Calculated properties

B on Si's site near the interface of SiO2 on Si(001), in the silicon, 3.7 Å away from interface 1 | HSE06 hybrid DFT (remark: one site in one model; shallow levels aren't counted) | charge state of lowest formation energy over the whole Si band gap -1 e